DFT results

[WC] RbInS2 in R-3m: bulk modulus = 47 GPa
[PET-OMat-S (machine-learned potential)] In3GaP4O16 in C2: bulk modulus = 167 GPa
[SevenNet-0 (machine-learned potential)] Cs2BaCd2Se4 in C2/m: bulk modulus = 14 GPa
[PBEsol] In4Ga2P3As3 in P-4m2: bulk modulus = 65 GPa
[PET-MAD-S 1.6 (machine-learned potential)] Pd3In in Pm-3m: bulk modulus = 137 GPa
[rVV10] IrSnSe4 in P2/m: bulk modulus = 54 GPa
[PBE0-1/3] Cu2Mo2O7 in P-1: bulk modulus = 63 GPa
[r2SCAN] La4TaAs2Te in P2/m: bulk modulus = 60 GPa
[PET-OMat-S (machine-learned potential)] Cu2Co2PtAl5 in C2/m: bulk modulus = 148 GPa
[rev-vdW-DF2] Au2TeBr6 in R-3: bulk modulus = 19 GPa
[PBEsol] lutetium scandate (LuScO3) in R3m: bulk modulus = 167 GPa
[PBEsol] Fe3GaC2 in P63/mmc: bulk modulus = 215 GPa
[HSE06] RbCdBiBr6 in P312: bulk modulus = 12 GPa
[PET-OMat-S (machine-learned potential)] Co2PdPtNi5 in P-1, 100% unlike-species pairs, P-1 ordering: bulk modulus = 182 GPa
[r2SCAN] Pd5Pt in P-62m, on the lattice of Pd5Ni: bulk modulus = 243 GPa
[PET-OMAD-S (machine-learned potential)] K4AuI2Cl in Imma: bulk modulus = 14 GPa
[vdW-DF2] Mg3ZnSTeSe2 in Amm2: bulk modulus = 41 GPa
[MACE-MPA-0 (machine-learned potential)] Ca2RuAgO6 in R3: bulk modulus = 50 GPa
[MACE-MPA-0 (machine-learned potential)] Mg5Pd4Co in P4/mmm: bulk modulus = 87 GPa
[SevenNet-l3i5 (machine-learned potential)] CsRbO2 in C2/c: bulk modulus = 25 GPa
[PBEsol] Ti2NbGe2 in P4/mbm: bulk modulus = 160 GPa
[PET-OMat-S (machine-learned potential)] La2NiFeSi4 in Amm2: bulk modulus = 94 GPa
[PET-OMAD-S (machine-learned potential)] Zr10PdPt in C2/m: bulk modulus = 92 GPa
[PBEsol] Sc3Zn2In in P4/mmm: bulk modulus = 81 GPa
[MACE-MPA-0 (machine-learned potential)] Fe3CoNi4 in C2/m: bulk modulus = 192 GPa
[r2SCAN] MgGa2Se2S2 in C2, in the MgAl2Se2S2 lattice: bulk modulus = 46 GPa
[PBEsol] Sc2MnNi in P4/mmm: bulk modulus = 90 GPa
[r2SCAN] Fe5Pt4Co in P4/mmm: bulk modulus = 214 GPa
[HSE06] hcp lanthanum in P63/mmc: bulk modulus = 25 GPa [observed: La (dhcp, P63/mmc): bulk modulus = 24.3 GPa]
[revPBE0] potassium uranate (K2UO4) in Cmmm: bulk modulus = 36 GPa
[PET-OMat-S (machine-learned potential)] Co3Ni2Cu in P3m1: bulk modulus = 179 GPa
[PET-OMAD-S+D3(BJ) (machine-learned potential)] Sr3Ca3As4N2 in P-62m: bulk modulus = 55 GPa